First-principles data

At the rev-vdW-DF2 level, cyclo-[C(C(C)(CH3))CHCHC(C)CHCH] on Ru(10-11) shows a shortest C-Ru distance (adsorbate C, surface Ru) of 2.12 Å and a largest C-C bond length inside the adsorbate of 1.51 Å.